First-principles data

LAK on r²SCAN geometries predicts that molybdenum-doped β-Ga<sub>2</sub>O<sub>3</sub> (C2/m) at a doping level of 6.3×10²⁰ cm⁻³ (1.67% of the gallium sites) (neutral impurity under periodic boundary conditions, site surrounded by 6 O, cell held at the undoped r2SCAN lattice, without spin-orbit coupling) (remark: not checked against measurements) has a calculated mean energy of the lowest majority-spin Mo d level in the gap (above the valence band edge) of 2.19 eV, a calculated bottom of the lowest majority-spin Mo d level in the gap (above the valence band edge) of 2.19 eV, a calculated top of the lowest majority-spin Mo d level in the gap (above the valence band edge) of 2.19 eV, a filling of the lowest majority-spin Mo d level in the gap of 100 % and a share on Mo of the lowest majority-spin Mo d level in the gap of 82 %.